Relaxed structures from a DFT study of Au on Ge's site at the 30° Shockley partial in Ge (Fd-3m)

They can include metastable forms and reference structures, such as a clean host or a free molecule. Learned potentials proposed many of the starting structures, and made any amorphous part.

The defect in the dipole's cell (AuGe575, net moment 1 μB), relaxed in r2SCAN:
576
Lattice="21.4749 -19.7064 0.976 20.3655 19.7064 -0.8394 0 0 16.0607" pbc="T T T"
Ge 12.513 9.418 -0.33
Ge 28.769 10.254 -0.284
Ge 17.225 6.142 -0.159
Ge 26.492 6.966 -0.183
Ge 26.469 9.415 -0.197
Ge 14.851 10.234 -0.217
Ge 14.875 12.706 -0.198
Ge 17.281 3.684 -0.088
Ge 24.245 3.685 -0.067
Ge 24.188 6.139 -0.13
Ge 19.547 6.956 -0.13
Ge 19.525 9.415 -0.15
Ge 21.845 10.232 -0.146
Ge 21.852 12.691 -0.12
Ge 17.215 13.517 -0.133
Ge 24.167 13.513 -0.147
Ge 17.275 15.98 -0.06
Ge 24.204 15.97 -0.083
Ge 21.943 2.859 -0.042
Ge 19.614 16.808 -0.034
Ge 19.756 -0.417 0.094
Ge 15.203 0.403 0.078
Ge 22.058 0.403 0.076
Ge 19.894 -2.872 0.199
Ge 12.938 -0.43 0.155
Ge 12.972 -2.902 0.287
Ge 26.888 -2.872 0.288
Ge 29.325 -6.96 0.441
Ge 10.747 -6.302 0.457
Ge 10.742 -3.895 0.457
Ge 31.663 -3.626 0.501
Ge 8.409 -7.021 0.58
Ge 31.662 -6.114 0.551
Ge 6.141 -2.895 0.697
Ge 34.027 -2.84 0.869
Ge 6.205 -0.41 0.871
Ge 3.95 0.428 0.964
Ge 41.263 -0.423 1.079
Ge 38.965 0.417 1.125
Ge 4.23 2.886 1.196
Ge 34.224 -0.38 1.3
Ge 6.6 3.686 1.279
Ge 6.646 6.153 1.37
Ge 34.548 3.764 1.478
Ge 34.576 6.204 1.529
Ge 8.995 6.935 1.584
Ge 32.24 3.004 1.711
Ge 29.945 7.028 1.682
Ge 29.937 9.463 1.699
Ge 11.347 10.259 1.651
Ge 9.601 -0.654 1.792
Ge 11.435 2.808 1.755
Ge 13.756 3.667 1.837
Ge 13.713 6.133 1.752
Ge 27.657 6.164 1.819
Ge 16.041 6.956 1.83
Ge 16.029 9.42 1.805
Ge 25.311 10.23 1.82
Ge 25.311 12.679 1.842
Ge 18.46 2.86 1.946
Ge 25.409 2.867 1.948
Ge 27.696 3.711 1.884
Ge 20.713 6.135 1.888
Ge 23.025 6.954 1.878
Ge 23.001 9.409 1.859
Ge 18.358 10.236 1.853
Ge 18.373 12.698 1.878
Ge 20.699 13.517 1.895
Ge 23.074 16.807 1.948
Ge 20.772 3.678 1.954
Ge 20.752 15.977 1.965
Ge 16.293 -0.42 2.139
Ge 23.237 -0.419 2.091
Ge 30.064 -0.398 2.083
Ge 11.751 0.381 2.135
Ge 18.594 0.406 2.101
Ge 25.526 0.411 2.068
Ge 18.748 -16.821 2.174
Ge 21.075 -15.991 2.157
Ge 21.131 -13.531 2.24
Ge 21.069 -3.693 2.219
Ge 16.425 -2.877 2.229
Ge 23.381 -2.874 2.229
Ge 16.519 -12.691 2.296
Ge 23.458 -12.712 2.26
Ge 16.522 -10.24 2.327
Ge 23.476 -10.25 2.297
Ge 18.834 -9.422 2.291
Ge 25.806 -9.437 2.349
Ge 18.812 -6.967 2.281
Ge 25.796 -6.973 2.333
Ge 14.174 -6.166 2.345
Ge 21.125 -6.149 2.274
Ge 14.132 -3.711 2.292
Ge 28.083 -3.686 2.341
Ge 28.124 -6.152 2.418
Ge 9.582 -3.01 2.431
Ge 30.403 -2.828 2.427
Ge 32.219 0.646 2.356
Ge 30.491 -10.285 2.519
Ge 11.894 -9.46 2.452
Ge 11.882 -7.02 2.476
Ge 32.843 -6.963 2.588
Ge 7.253 -6.215 2.607
Ge 7.276 -3.777 2.65
Ge 35.19 -6.168 2.777
Ge 7.578 0.374 2.797
Ge 35.237 -3.699 2.855
Ge 37.604 -2.898 2.933
Ge 2.824 -0.426 2.957
Ge 0.538 0.417 3.007
Ge 37.882 -0.438 3.141
Ge 35.625 0.404 3.215
Ge 7.799 2.822 3.269
Ge 35.692 2.887 3.427
Ge 10.175 6.077 3.628
Ge 33.425 7.013 3.558
Ge 10.171 3.581 3.688
Ge 31.095 3.889 3.692
Ge 31.087 6.297 3.691
Ge 12.511 6.933 3.732
Ge 12.515 9.417 3.687
Ge 28.782 10.25 3.735
Ge 26.498 6.974 3.834
Ge 26.474 9.424 3.819
Ge 14.852 10.235 3.8
Ge 14.876 12.706 3.821
Ge 14.952 2.852 3.89
Ge 28.866 2.894 3.883
Ge 17.274 3.676 3.931
Ge 17.219 6.137 3.857
Ge 24.195 6.141 3.887
Ge 19.541 6.954 3.886
Ge 19.524 9.414 3.864
Ge 21.844 10.235 3.869
Ge 21.857 12.694 3.892
Ge 17.214 13.515 3.889
Ge 24.176 13.516 3.866
Ge 24.224 15.975 3.927
Ge 21.948 2.861 3.975
Ge 24.249 3.685 3.951
Ge 17.27 15.976 3.965
Ge 19.607 16.806 3.988
Ge 19.793 -0.415 4.106
Ge 26.64 -0.413 4.117
Ge 15.081 0.4 4.128
Ge 22.087 0.407 4.095
Ge 28.904 0.423 4.062
Ge 22.213 -16.818 4.157
Ge 17.628 -15.979 4.209
Ge 24.554 -15.988 4.186
Ge 17.597 -3.696 4.238
Ge 19.9 -2.871 4.216
Ge 12.771 -0.455 4.234
Ge 17.667 -13.522 4.283
Ge 24.616 -13.527 4.271
Ge 19.983 -12.703 4.258
Ge 26.956 -12.717 4.342
Ge 19.992 -10.244 4.294
Ge 15.366 -9.422 4.346
Ge 22.312 -9.427 4.301
Ge 15.346 -6.972 4.341
Ge 22.293 -6.969 4.291
Ge 24.615 -6.155 4.324
Ge 17.652 -6.15 4.29
Ge 24.562 -3.697 4.261
Ge 12.974 -2.903 4.309
Ge 26.877 -2.864 4.308
Ge 13.066 -10.262 4.427
Ge 26.984 -10.247 4.371
Ge 29.324 -9.435 4.496
Ge 29.334 -6.951 4.451
Ge 10.7 -6.172 4.482
Ge 10.685 -3.709 4.489
Ge 31.686 -3.603 4.495
Ge 8.403 -7.012 4.599
Ge 31.673 -6.098 4.551
Ge 6.183 -2.924 4.702
Ge 6.396 -0.458 4.815
Ge 34.079 -2.857 4.862
Ge 4.093 0.408 4.926
Ge 32.313 0.642 4.928
Ge 41.239 -0.428 5.143
Ge 34.457 -0.42 5.205
Ge 38.961 0.418 5.2
Ge 4.25 2.876 5.199
Ge 6.613 3.677 5.274
Ge 6.654 6.148 5.373
Ge 34.586 3.781 5.459
Ge 34.591 6.217 5.538
Ge 32.292 2.998 5.594
Ge 9.001 6.936 5.593
Ge 29.948 7.03 5.734
Ge 29.939 9.464 5.733
Ge 11.345 10.269 5.663
Ge 11.403 2.791 5.786
Ge 13.701 6.121 5.773
Ge 27.659 6.162 5.835
Ge 16.033 6.946 5.847
Ge 16.027 9.412 5.819
Ge 25.309 10.228 5.837
Ge 13.738 3.649 5.858
Ge 27.705 3.708 5.887
Ge 20.715 6.137 5.903
Ge 23.026 6.955 5.892
Ge 22.999 9.409 5.874
Ge 18.358 10.228 5.868
Ge 18.379 12.69 5.892
Ge 25.304 12.677 5.864
Ge 20.705 13.515 5.909
Ge 30.283 -0.354 5.976
Ge 18.465 2.862 5.96
Ge 25.416 2.867 5.967
Ge 20.774 3.681 5.969
Ge 20.761 15.974 5.975
Ge 23.086 16.808 5.956
Ge 16.33 -0.421 6.11
Ge 23.235 -0.417 6.135
Ge 18.621 0.409 6.092
Ge 25.527 0.412 6.123
Ge 18.755 -16.815 6.198
Ge 21.079 -15.982 6.182
Ge 21.071 -3.69 6.238
Ge 16.43 -2.876 6.237
Ge 23.383 -2.872 6.249
Ge 21.133 -13.523 6.259
Ge 16.531 -12.681 6.306
Ge 23.459 -12.701 6.279
Ge 16.527 -10.232 6.343
Ge 23.482 -10.239 6.313
Ge 18.838 -9.417 6.308
Ge 18.814 -6.963 6.301
Ge 25.809 -6.958 6.346
Ge 21.126 -6.146 6.293
Ge 14.138 -3.713 6.314
Ge 28.11 -3.66 6.349
Ge 11.576 0.355 6.258
Ge 11.896 -9.46 6.439
Ge 25.813 -9.425 6.366
Ge 11.887 -7.024 6.44
Ge 14.18 -6.166 6.353
Ge 28.142 -6.132 6.427
Ge 30.444 -2.797 6.422
Ge 30.493 -10.283 6.531
Ge 32.838 -6.95 6.602
Ge 7.244 -6.218 6.632
Ge 9.549 -2.999 6.58
Ge 7.252 -3.782 6.7
Ge 35.187 -6.167 6.797
Ge 35.235 -3.7 6.88
Ge 2.901 -0.424 6.922
Ge 7.389 0.412 6.921
Ge 37.594 -2.89 6.956
Ge 0.618 0.418 6.986
Ge 37.784 -0.42 7.19
Ge 9.527 -0.647 7.254
Ge 35.502 0.454 7.271
Ge 7.762 2.845 7.303
Ge 35.665 2.921 7.449
Ge 10.165 6.082 7.647
Ge 33.434 7.017 7.571
Ge 10.152 3.588 7.709
Ge 31.158 3.727 7.676
Ge 31.136 6.182 7.688
Ge 12.504 6.937 7.748
Ge 12.512 9.421 7.7
Ge 28.769 10.258 7.748
Ge 26.494 6.965 7.848
Ge 26.47 9.415 7.833
Ge 14.853 10.229 7.813
Ge 14.88 12.698 7.831
Ge 14.965 2.852 7.902
Ge 28.879 2.899 7.886
Ge 17.28 3.685 7.945
Ge 17.224 6.143 7.873
Ge 24.19 6.139 7.903
Ge 19.545 6.958 7.902
Ge 19.524 9.416 7.882
Ge 21.844 10.234 7.886
Ge 21.851 12.693 7.912
Ge 17.219 13.512 7.898
Ge 24.166 13.515 7.885
Ge 24.203 15.972 7.949
Ge 29.111 0.455 8.016
Ge 21.947 2.859 7.991
Ge 24.249 3.684 7.965
Ge 17.283 15.973 7.971
Ge 19.622 16.807 7.998
Ge 19.764 -0.414 8.136
Ge 26.798 -0.403 8.098
Ge 15.2 0.403 8.111
Ge 22.069 0.405 8.126
Ge 22.232 -16.817 8.168
Ge 17.62 -15.979 8.228
Ge 24.57 -15.989 8.193
Ge 19.896 -2.869 8.232
Ge 12.935 -0.43 8.187
Ge 17.665 -13.52 8.3
Ge 24.624 -13.527 8.28
Ge 19.982 -12.7 8.276
Ge 19.997 -10.241 8.31
Ge 22.317 -9.421 8.318
Ge 22.304 -6.962 8.305
Ge 17.644 -6.146 8.307
Ge 24.627 -6.145 8.337
Ge 17.592 -3.69 8.255
Ge 24.582 -3.684 8.274
Ge 12.971 -2.901 8.318
Ge 26.907 -2.859 8.322
Ge 26.965 -12.722 8.351
Ge 13.053 -10.243 8.442
Ge 26.988 -10.25 8.383
Ge 15.363 -9.424 8.362
Ge 15.337 -6.974 8.359
Ge 29.325 -9.433 8.509
Ge 29.333 -6.947 8.466
Ge 10.747 -6.301 8.487
Ge 10.741 -3.895 8.488
Ge 31.675 -3.588 8.515
Ge 8.408 -7.018 8.612
Ge 31.667 -6.086 8.569
Ge 6.139 -2.893 8.729
Ge 34.06 -2.847 8.879
Ge 6.2 -0.408 8.903
Ge 3.944 0.429 8.998
Ge 41.307 -0.427 9.12
Ge 39.028 0.417 9.167
Ge 4.229 2.887 9.227
Ge 34.358 -0.402 9.263
Ge 6.599 3.686 9.31
Ge 6.646 6.154 9.4
Ge 34.573 3.781 9.501
Ge 34.594 6.216 9.557
Ge 8.995 6.938 9.614
Ge 32.272 3.017 9.712
Ge 29.957 7.017 9.7
Ge 29.942 9.455 9.724
Ge 11.343 10.27 9.679
Ge 9.597 -0.653 9.822
Ge 11.433 2.809 9.785
Ge 13.711 6.135 9.782
Ge 27.669 6.158 9.842
Ge 16.027 9.422 9.838
Ge 13.754 3.669 9.867
Ge 27.716 3.704 9.902
Ge 20.714 6.136 9.919
Ge 16.039 6.957 9.863
Ge 23.026 6.955 9.909
Ge 23.001 9.409 9.89
Ge 18.356 10.236 9.886
Ge 25.312 10.229 9.85
Ge 18.372 12.698 9.913
Ge 25.312 12.679 9.872
Ge 20.699 13.517 9.929
Ge 18.461 2.862 9.977
Ge 25.428 2.866 9.973
Ge 20.774 3.68 9.984
Ge 20.751 15.976 10
Ge 23.073 16.807 9.982
Ge 23.297 -0.411 10.127
Ge 30.205 -0.353 10.112
Ge 18.591 0.407 10.133
Ge 25.613 0.414 10.105
Ge 18.761 -16.817 10.209
Ge 21.084 -15.986 10.192
Ge 21.08 -3.685 10.249
Ge 16.291 -0.42 10.171
Ge 11.747 0.382 10.165
Ge 21.137 -13.526 10.272
Ge 16.532 -12.679 10.326
Ge 23.464 -12.706 10.292
Ge 23.483 -10.244 10.327
Ge 18.841 -9.414 10.321
Ge 18.819 -6.96 10.311
Ge 21.133 -6.141 10.304
Ge 14.131 -3.711 10.323
Ge 16.425 -2.876 10.26
Ge 23.396 -2.866 10.259
Ge 32.409 0.662 10.281
Ge 16.53 -10.23 10.357
Ge 25.813 -9.429 10.379
Ge 25.807 -6.963 10.362
Ge 14.174 -6.165 10.376
Ge 28.137 -6.139 10.446
Ge 28.115 -3.67 10.37
Ge 30.491 -10.282 10.547
Ge 11.896 -9.459 10.482
Ge 11.883 -7.02 10.507
Ge 9.581 -3.01 10.461
Ge 30.439 -2.801 10.465
Ge 32.836 -6.947 10.616
Ge 7.253 -6.215 10.639
Ge 7.275 -3.777 10.682
Ge 35.19 -6.175 10.803
Ge 7.575 0.375 10.828
Ge 35.242 -3.71 10.874
Ge 37.612 -2.902 10.962
Ge 2.829 -0.426 11
Ge 0.544 0.415 11.056
Ge 37.929 -0.447 11.17
Ge 35.674 0.386 11.218
Ge 7.799 2.823 11.3
Ge 35.68 2.871 11.457
Ge 33.43 7.011 11.586
Ge 10.171 3.581 11.718
Ge 31.104 3.877 11.711
Ge 10.174 6.078 11.658
Ge 31.097 6.29 11.715
Ge 12.512 9.421 11.715
Ge 12.509 6.936 11.761
Ge 26.477 9.419 11.847
Ge 14.849 10.238 11.833
Ge 28.786 10.241 11.761
Ge 14.95 2.853 11.919
Ge 28.873 2.903 11.911
Ge 17.218 6.138 11.888
Ge 24.2 6.139 11.913
Ge 19.541 6.954 11.917
Ge 26.506 6.969 11.858
Ge 19.524 9.414 11.895
Ge 21.844 10.234 11.9
Ge 14.869 12.712 11.856
Ge 21.857 12.694 11.924
Ge 17.209 13.516 11.924
Ge 24.176 13.515 11.897
Ge 21.955 2.862 12.001
Ge 17.273 3.678 11.961
Ge 24.259 3.682 11.976
Ge 17.263 15.977 12.001
Ge 24.224 15.974 11.959
Ge 19.601 16.805 12.022
Ge 19.802 -0.414 12.129
Ge 22.102 0.407 12.112
Ge 22.216 -16.819 12.192
Ge 17.618 -15.985 12.241
Ge 24.556 -15.989 12.22
Ge 19.903 -2.869 12.243
Ge 26.757 -0.401 12.167
Ge 15.077 0.4 12.157
Ge 29.07 0.45 12.157
Ge 17.667 -13.526 12.315
Ge 24.616 -13.528 12.303
Ge 19.983 -12.703 12.29
Ge 19.994 -10.242 12.325
Ge 22.315 -9.423 12.332
Ge 22.3 -6.962 12.321
Ge 17.653 -6.149 12.32
Ge 17.599 -3.695 12.267
Ge 24.58 -3.684 12.289
Ge 12.973 -2.904 12.339
Ge 26.906 -2.859 12.34
Ge 12.768 -0.456 12.264
Ge 26.956 -12.718 12.373
Ge 26.983 -10.249 12.401
Ge 15.367 -9.422 12.376
Ge 15.347 -6.971 12.371
Ge 24.625 -6.147 12.353
Ge 13.068 -10.262 12.457
Ge 29.322 -9.438 12.526
Ge 29.329 -6.956 12.482
Ge 10.7 -6.173 12.512
Ge 10.684 -3.71 12.519
Ge 31.67 -3.605 12.549
Ge 8.405 -7.019 12.628
Ge 31.661 -6.098 12.59
Ge 6.183 -2.925 12.734
Ge 6.398 -0.458 12.85
Au 32.14 0.563 12.811
Ge 34.062 -2.889 12.875
Ge 4.096 0.407 12.964
Ge 34.368 -0.44 13.114
Ge 41.226 -0.429 13.19
Ge 4.252 2.876 13.231
Ge 38.939 0.412 13.25
Ge 6.614 3.677 13.306
Ge 6.654 6.147 13.404
Ge 34.521 3.733 13.485
Ge 34.571 6.188 13.568
Ge 9 6.935 13.624
Ge 32.211 2.946 13.653
Ge 11.344 10.264 13.696
Ge 11.404 2.791 13.815
Ge 13.7 6.122 13.801
Ge 29.952 7.015 13.762
Ge 29.941 9.454 13.763
Ge 13.737 3.65 13.887
Ge 27.707 3.709 13.918
Ge 20.716 6.136 13.931
Ge 27.658 6.161 13.866
Ge 16.033 6.948 13.878
Ge 23.029 6.953 13.919
Ge 16.026 9.414 13.85
Ge 23.001 9.408 13.903
Ge 18.357 10.229 13.899
Ge 25.311 10.225 13.865
Ge 18.377 12.691 13.923
Ge 25.306 12.674 13.893
Ge 20.704 13.514 13.94
Ge 18.465 2.862 13.987
Ge 25.417 2.869 13.996
Ge 20.776 3.68 13.995
Ge 20.759 15.974 14.007
Ge 23.084 16.807 13.987
Ge 16.329 -0.422 14.135
Ge 23.243 -0.419 14.148
Ge 18.62 0.408 14.112
Ge 25.54 0.412 14.131
Ge 18.744 -16.819 14.229
Ge 21.071 -15.986 14.214
Ge 30.353 -0.35 14.243
Ge 21.128 -13.527 14.29
Ge 16.516 -12.698 14.336
Ge 23.455 -12.706 14.31
Ge 23.477 -10.244 14.343
Ge 18.833 -9.424 14.338
Ge 18.811 -6.967 14.33
Ge 21.125 -6.149 14.321
Ge 14.137 -3.714 14.343
Ge 21.071 -3.691 14.265
Ge 16.43 -2.878 14.266
Ge 23.385 -2.873 14.274
Ge 11.577 0.355 14.289
Ge 16.519 -10.242 14.373
Ge 25.809 -9.432 14.396
Ge 25.802 -6.966 14.378
Ge 14.179 -6.168 14.383
Ge 28.107 -3.677 14.384
Ge 11.895 -9.465 14.469
Ge 11.886 -7.027 14.47
Ge 28.135 -6.148 14.462
Ge 30.438 -2.815 14.501
Ge 30.491 -10.285 14.562
Ge 32.83 -6.957 14.634
Ge 9.549 -3 14.61
Ge 7.246 -6.222 14.66
Ge 7.254 -3.786 14.73
Ge 35.173 -6.16 14.831
Ge 35.215 -3.683 14.922
Ge 37.573 -2.887 14.988
Ge 2.897 -0.426 14.957
Ge 0.611 0.416 15.024
Ge 7.394 0.412 14.952
Ge 37.671 -0.411 15.206
Ge 9.531 -0.648 15.286
Ge 35.325 0.449 15.285
Ge 7.764 2.845 15.334
Ge 35.624 2.907 15.478
Ge 33.421 7.005 15.601
Ge 10.154 3.588 15.74
Ge 31.132 3.723 15.726
Ge 10.166 6.082 15.678
Ge 31.119 6.183 15.738
Ge 12.505 6.934 15.778
Ge 14.966 2.852 15.931
Ge 28.852 2.9 15.937
Ge 26.712 -0.419 16.148
Ge 28.995 0.446 16.091
Ge 22.229 -16.819 16.197
Ge 24.568 -15.991 16.223
Ge 17.593 -15.993 16.255
Ge 17.65 -13.532 16.33
Ge 24.622 -13.53 16.31
Ge 19.971 -12.709 16.306
Ge 19.989 -10.249 16.341
Ge 22.31 -9.43 16.348
Ge 22.295 -6.97 16.336
Ge 17.641 -6.151 16.337
Ge 17.589 -3.694 16.284
Ge 24.566 -3.695 16.304
Ge 26.963 -12.727 16.382
Ge 26.983 -10.255 16.415
Ge 15.358 -9.431 16.392
Ge 15.334 -6.978 16.388
Ge 24.618 -6.155 16.368
Ge 13.048 -10.25 16.473
Ge 29.321 -9.442 16.542
